Calculated properties

crystal & symmetry & system & functional & specific surface energy [J/m²] \\
\hline
MnCrNb$_{2}$P$_{2}$ & Pmn2$_{1}$, No. 31 & (100) surface, 7.0 Å thick film & MACE-MPA-0 (machine-learned potential) & 2.09 \\